## Cr at the coincidence-site interface formed by Ru(0001) and low (α) quartz SiO2(0001) with O termination, most stable site, one solute atom per 0.82 nm², matched at 13:4 surface cells, rotated by 13.9°, SiO2 strained by -0.9% and -0.9%
r²SCAN results
remark: an idealized interface, with no sites tried inside the SiO2
minimum Cr-O distance from the solute: 1.90 Å
minimum Cr-Ru distance from the solute: 2.49 Å
Bader charge of the chromium solute: 1.51 e
μ_Hirshfeld(Cr solute): 2.89 μB
Voronoi cell volume of the Cr solute: 11.2 Å³

## transition state of the gas-phase reaction Hf(CH3O)(MeCp)2(CH3) + Si(O)(OSiH3)2 → Hf(OSi(OSiH3)2(cyclo[C(CH3)CHCHCHCH]))(CH3O)(MeCp)(CH3), singlet path; second reactant: a molecular model of a silanone, which is an Si=O; surface modeled: silica
ωB97X-D3(BJ) results
imaginary-mode wavenumber (magnitude): 99 cm⁻¹
Hirshfeld charge of the first reactant fragment: -0.13 e